Calculated properties

rev-vdW-DF2 on r2SCAN+rVV10 geometries predicts that one Xe atom in low-density a-SiO2 (remark: not checked against measurements; the glass is a bond-switching model; in some cells the top is approximate, as no saddle converged) has a 5-cell median of the bottleneck energy on the easiest permeation path through the glass, relative to the permeant in vacuum of 0.50 eV and a diffusion energy barrier ΔE_diff (top of the easiest pathway through the glass, with the lowest-energy site as zero), median value for 5 cells of 0.83 eV. rev-vdW-DF2 predicts that substitutional Zn (Si site, 4.2 Å deep) in Si-terminated RhSi(011) (MnP prototype) (indexed with b < a < c) (remark: this method missed its lab check on pure metals) has a substitution energy of Zn for Si relative to bulk Zn and bulk Si of 1.50 eV. PBEsol gives the fluorite-type CoSi2(111)/C (3.3 nm⁻²)/CoSi2(111) junction with both leads Si-terminated (bottom-to-top order, close-packed directions parallel, both leads aligned) (remark: the same calculation in r2SCAN missed its lab check; an idealized interface; a lower structure may exist) a W_sep at the weakest cut of 3.35 J m-2. r²SCAN predicts that H_i–O_i in polar orthorhombic hafnium dioxide [Pca21, orthorhombic] (ground-state configuration in each charge state) (remark: not checked against measurements) has an E(1+/1−) - E_VBM of 1.15 eV, a pressure coefficient of the (+1/-1) transition level relative to the valence band maximum of 4 meV/GPa and a d[EC − ε(+1/-1)]/dP of 7 meV/GPa. HSE06 on r2SCAN geometries gives an O atom (bonded to 1 In, 1 Ga and 2 Zn; 3.27 Å from the defect) at an O vacancy holding one H (charge -1; as H on metal; the missing O was bonded to 2 Ga and 2 Zn; nearest metals Zn at 2.0 Å, Ga at 2.0 Å, Zn at 2.0 Å, Ga at 2.4 Å and Zn at 3.3 Å) in a-InGaZnO4 (remark: such values missed their lab check; a learned potential made the glass; metals trap two of the electrons, and in HSE06 such forms are almost never as stable as charge +1) a ¹⁷O quadrupole coupling constant (C_Q) of 2.98 MHz. CCSD(T)//ωB97X-D3(BJ) gives the gas-phase DEA process e⁻ + Ti(NH2) → Ti + NH2⁻ (remark: not checked against measurements; a ground state's spin is unsure) a 0 K thermochemical threshold energy of 2.53 eV. r²SCAN gives monoclinic (P21/c) ZrO2 with Si on 6.25% of the cation sites, the dopants successively filling adjacent cation planes perpendicular to the polar phase's b axis (no applied stress or strain, modeled with a Zr30Si2O64 cell) (remark: not checked against measurements; the monoclinic phase is strongly distorted) a calculated VBM–CBM gap (counting any defect levels) of 4.33 eV. PBEsol predicts that zinc blende AlN with Zn on 16.7% of the cation sites and Ti on 16.7% of the cation sites (stress-free, one quasi-random Al32Zn8Ti8N48 cell) (remark: not checked against measurements) has an energy referenced to the wurtzite polymorph of 17.9 meV per formula unit. PBE0-D3(BJ) predicts that the gas-phase reaction In(OMe)3 + H2S → In(OMe)2(SH) + MeOH (remark: not checked against measurements) has a heat of reaction at 298 K (ΔH, negative if exothermic) of -76.2 kJ/mol and a ΔS of reaction at T = 298 K and p = 1 bar of 18 J/(mol K). r2SCAN-D4//ωB97X-D3(BJ) predicts that the gas-phase dissociative ionization e⁻ + InMe(OMe) → InMe + OCH3⁺ (rearranged) + 2 e⁻ (remark: not checked against measurements) has a 0 K thermochemical threshold energy of 9.34 eV. r2SCAN + defect scattering theory gives Sb_Mo in molybdenum [Im-3m, cubic] a residual resistivity per atomic percent in the dilute limit of 6.75 μΩ cm per at.%. optB88-vdW//rev-vdW-DF2 gives CCHCCHO* + O* → CCHCCO* + OH* on Ru(10-11) (remark: not checked against measurements) an energy change of the surface reaction, each species adsorbed on its own of 0.54 eV. ωB97M-V/SMD//B3LYP-D4 predicts that the aqueous cleavage of the Si-O bond of SiH-O at a corner of the cage Si4O6, whose other corners bear H (a cluster model of hydrogen silsesquioxane) by F⁻ (3 further explicit waters, etchant at 1 mol/L, associative path) (remark: this method missed its lab check; no saddle was found, so a constrained structure stands in for it) has an electronic energy of TS1 (Si–F bond formation) relative to the isolated reactants of -24.3 kJ/mol. r2SCAN+rVV10 predicts that C/Co(0001) at 0.25 ML coverage (remark: the added element's arrangement is assumed) has a work function φ of 5.59 eV. PBEsol gives rutile TiO2 with 2 Al_Ti and 1 V_O per 8-f.u. cell (epitaxial (100) film at a biaxial strain of -2%, most stable of the arrangements tested, P1 structure, in the ideal rutile frame) (remark: the same calculation in r2SCAN+rVV10 missed its lab check; r2SCAN+rVV10 missed a lab check of how strain shifts anatase's soft mode; undoped rutile TiO2 comes out much too soft) a polar soft-mode frequency ωSM along a of 260 cm⁻¹, a b-axis soft-mode frequency of 260 cm⁻¹, a frequency of the soft mode polarized along c of 128 cm⁻¹, a ratio of the soft-mode dielectric strength to the ionic permittivity along a of 0.18, a b-axis soft-mode contribution normalized to the b-axis ionic dielectric constant of 0.13 and a fraction of the c-axis ionic permittivity due to the soft mode of 0.12. rev-vdW-DF2 gives parallel bilayer MoS2 on the sliding pathway with initial state AbA BcB and final state AbA CaC (strain: +1% biaxial, stacking order: bottom → top, anions: uppercase) (remark: not checked against measurements; sensitive to the choice of valence shells) a Frenkel-Kontorova shear soliton energy of 0.944 eV/nm, a tensile domain-wall energy per unit length in the FK model of 1.528 eV/nm and a Frenkel–Kontorova width of a tensile-type domain wall of 5.97 nm.